At the GGA-PBEsol level, ordered AlP0.5As0.5 (space group P-4m2, tetragonal) (biaxial ε∥ = -2%, (110) plane) shows a theoretical min. direct gap of 1.151 eV.

According to AFQMC, KHS (space group P21/m, monoclinic) has a cohesion energy of 3.009 eV/atom.